DFT results

| Formula | Symmetry | Case | Functional | Remark | Isotropic HFCC of magnesium-25 [MHz] | Axial component b of the ²⁵Mg hyperfine tensor (A∥ = A_iso + 2b) [MHz] |
|---|---|---|---|---|---|---|
| zinc oxide | - | zinc-site magnesium next to a vacancy on the zinc sublattice (MgZn–VZn), charge -1, spin 1/2, about Cs symmetry, nucleus: Mg with 4 O at 1.88 to 1.98 Å, part of the defect, 3.36 Å from the atom with the most spin | PBEsol on HSE06 geometries | the isotropic part lacks core polarization | 0.19 | -0.03 |
| alpha-quartz silica | P3_221 | silicon-site magnesium next to oxygen-site nitrogen (MgSi–NO), charge -1, spin 1, about C1 symmetry, nucleus: Mg with 3 O at 1.84 to 1.86 Å and 1 N at 2.12 Å, part of the defect, 2.12 Å from the atom with the most spin | PBEsol on HSE06 geometries | the isotropic part lacks core polarization | 1.66 | -0.35 |
| bixbyite indium oxide | - | indium-site magnesium next to a vacancy on the indium sublattice (MgIn–VIn), charge 0, spin 1, on the In site with 6 O at a mean 2.18 Å and the In site with 6 O at a mean 2.19 Å, about C1 symmetry, nucleus: Mg with 5 O at 2.00 to 2.16 Å, part of the defect, 2.84 Å from the atom with the most spin | r2SCAN on HSE06 geometries | the isotropic part lacks core polarization | 0.15 | -0.14 |
| monoclinic HfO2 | P21/c | Mg on Hf's site next to N on O's site, charge +2, spin 1/2, on the O site with 3 Hf at a mean 2.08 Å, about C1 symmetry, nucleus: Mg with 4 O at 1.93 to 2.02 Å and 1 N at 2.03 Å, part of the defect, 2.03 Å from the atom with the most spin | r2SCAN on HSE06 geometries | the isotropic part lacks core polarization | -11.4 | -1.59 |
| cassiterite (tin dioxide) | - | tin-site magnesium (MgSn), charge -1, spin 1/2, about Cs symmetry, nucleus: Mg with 6 O at 2.02 to 2.20 Å, part of the defect, 2.2 Å from the atom with the most spin | r2SCAN on HSE06 geometries | the isotropic part lacks core polarization | 1.59 | -0.16 |
| 4H-SiC | P63mc | Mg on Si's site next to a vacancy of C, 4H polytype, charge +1, spin 1/2, on the hexagonal site of Si and the quasi-cubic site of C, about C1 symmetry, nucleus: Mg with 3 C at 2.08 to 2.21 Å, part of the defect, 2.21 Å from the atom with the most spin | PBEsol on HSE06 geometries | the isotropic part lacks core polarization | 3.42 | -2.68 |
| magnesium oxide | - | vacancy on the oxygen sublattice (VO), charge +1, spin 1/2, about Oh symmetry, nucleus: Mg with 5 O at 2.01 to 2.09 Å, with the most spin, mean of 6 alike | r2SCAN on HSE06 geometries | the isotropic part lacks core polarization | -9.69 | -1.40 |
| monoclinic IGZO | P2/m | zinc-site magnesium next to a vacancy on the zinc sublattice (MgZn–VZn), Ga and Zn ordered in rows, charge -1, spin 1/2, about C1 symmetry, nucleus: Mg with 5 O at 1.98 to 2.09 Å, part of the defect, 4.02 Å from the atom with the most spin | PBEsol on HSE06 geometries | this charge is never the stable one; the isotropic part lacks core polarization | 0.08 | -0.05 |